Calculated properties

We ran r²SCAN+rVV10 on cubic Fe(100) deposited on cubic ZnSe(100), coincidence cell 2 (remark: this method failed a lab check: work of separation) and found that its work of separation per unit area is 1.88 J m-2.
When monoclinic GeS₂(001) deposited on tetragonal Ba₂HfS₄(110) is calculated with r²SCAN+rVV10, the work of separation per unit area is 0.303 J m-2, the minimum distance across the interface d_min is 2.85 Å and the dipole-induced potential shift at the interface is -0.343 eV.
We ran r²SCAN+rVV10 on tetragonal MgSiAs₂(101) deposited on monoclinic Ga₂O₃(100), coincidence cell 2 and found that its work of separation per unit area is 0.617 J m-2, its minimum distance across the interface d_min is 2.00 Å and its dipole-induced potential shift at the interface is 0.522 eV.
When P-6m2 TaN(10-10) on R-3m LaCuO2(01-12), fit 2 is calculated with r²SCAN+rVV10 (remark: this method failed a lab check: work of separation), the work of separation per unit area is 1.05 J m-2.
We ran r²SCAN+rVV10 on trigonal SnS₂(0001) deposited on rhombohedral Sb₂Te₃(0001) and found that its work of separation per unit area is 0.231 J m-2, its minimum distance across the interface d_min is 3.58 Å and its dipole-induced potential shift at the interface is 0.469 eV.
When rock-salt InTe(100) deposited on hexagonal SrAgP(101̄4), coincidence cell 2 is calculated with r²SCAN+rVV10 (remark: this method failed a lab check: work of separation), the work of separation per unit area is 0.946 J m-2.
When hexagonal GaN(112̄0) deposited on tetragonal WO₃(001) is calculated with r²SCAN+rVV10, the work of separation per unit area is 0.652 J m-2, the minimum distance across the interface d_min is 1.96 Å and the dipole-induced potential shift at the interface is -0.269 eV.
When F-43m TiPtSn(100) on Fd-3m Si(100), fit 2 is calculated with r²SCAN+rVV10, the work of separation per unit area is 2.47 J m-2, the minimum distance across the interface d_min is 2.38 Å and the dipole-induced potential shift at the interface is -0.518 eV.
We ran r²SCAN+rVV10 on F-43m GaP(100) on P63mc GaN(11-20) and found that its work of separation per unit area is 1.81 J m-2, its minimum distance across the interface d_min is 1.92 Å and its dipole-induced potential shift at the interface is -0.549 eV.
We ran r²SCAN+rVV10 on α-Al(100) deposited on cubic TiC(100), coincidence cell 2 and found that its work of separation per unit area is 1.94 J m-2, its minimum distance across the interface d_min is 2.03 Å and its contact potential across the interface is -0.204 eV.
When Ir(111) deposited on CaZrO₃(001) is calculated with r²SCAN+rVV10 (remark: this method failed a lab check: a work of adhesion's change between two substrates), the interface separation energy is 1.57 J m-2, the work of adhesion W_ad (at most 2γ_metal) is 1.57 J m-2 and the contact angle θ is 117 degrees.
When TiSi2-type RuAl₂(001) deposited on hexagonal MoS₂(0001) is calculated with r²SCAN+rVV10, the work of separation per unit area is 0.874 J m-2, the minimum distance across the interface d_min is 2.37 Å and the dipole-induced potential shift at the interface is -0.368 eV.
When tetragonal Ba₂CaWO₆(110) deposited on cubic BaO(100) is calculated with r²SCAN+rVV10, the work of separation per unit area is 1.07 J m-2, the minimum distance across the interface d_min is 1.99 Å and the dipole-induced potential shift at the interface is 2.21 eV.
We ran r²SCAN+rVV10 on cubic ScSb(100) deposited on orthorhombic Pd₂B(010) and found that its work of separation per unit area is 1.74 J m-2, its minimum distance across the interface d_min is 2.58 Å and its contact potential across the interface is -0.302 eV.
We ran r²SCAN+rVV10 on C49 ZrSi₂(010) deposited on cubic LaSb(100) and found that its work of separation per unit area is 1.45 J m-2, its minimum distance across the interface d_min is 2.93 Å and its contact potential across the interface is 0.459 eV.
We ran r²SCAN+rVV10 on rhombohedral RbLaSe₂(101̄4) deposited on tetragonal BaTiO₃(100) and found that its work of separation per unit area is 0.787 J m-2, its minimum distance across the interface d_min is 2.42 Å and its dipole-induced potential shift at the interface is -0.260 eV.
We ran r²SCAN+rVV10 on cubic PbS(111) deposited on orthorhombic K₂S₃(110) and found that its work of separation per unit area is 0.442 J m-2, its minimum distance across the interface d_min is 3.09 Å and its dipole-induced potential shift at the interface is 0.200 eV.
When Fd-3m CoAl2O4(110) on P-4m2 AlGaAs2(112) [zincblende (110)] is calculated with r²SCAN+rVV10, the work of separation per unit area is 1.51 J m-2, the minimum distance across the interface d_min is 1.79 Å and the dipole-induced potential shift at the interface is -0.343 eV.
When rutile IrO₂(110) deposited on cubic TiN(100) is calculated with r²SCAN+rVV10, the work of separation per unit area is 2.48 J m-2, the minimum distance across the interface d_min is 1.89 Å and the contact potential across the interface is 3.23 eV.
When tetragonal Ba₂Nb₅O₉(001) deposited on tetragonal Ga₂Te₅(121) is calculated with r²SCAN+rVV10 (remark: this method failed a lab check: work of separation), the work of separation per unit area is 1.12 J m-2.
When Cu(001) deposited on BaO(001) is calculated with r²SCAN+rVV10 (remark: this method failed a lab check: a work of adhesion's change between two substrates), the interface separation energy is 0.880 J m-2, the work of adhesion W_ad (at most 2γ_metal) is 0.877 J m-2 and the contact angle θ is 124 degrees.
When P4/nmm BiOBr(001) on R-3m NaYS2(10-14) is calculated with r²SCAN+rVV10, the work of separation per unit area is 0.445 J m-2, the minimum distance across the interface d_min is 2.97 Å and the dipole-induced potential shift at the interface is 0.0418 eV.
We ran r²SCAN+rVV10 on Ni(111) on BaO(001) (rock salt structure) (remark: this method failed a lab check: a work of adhesion's change between two substrates) and found that its interface separation energy is 1.02 J m-2, its work of adhesion W_ad (at most 2γ_metal) is 1.02 J m-2 and its contact angle θ is 126 degrees.
When tetragonal Nb₃B₂(100) deposited on cubic TiC(100), coincidence cell 2 is calculated with r²SCAN+rVV10, the work of separation per unit area is 3.40 J m-2, the minimum distance across the interface d_min is 1.58 Å and the contact potential across the interface is -0.00405 eV.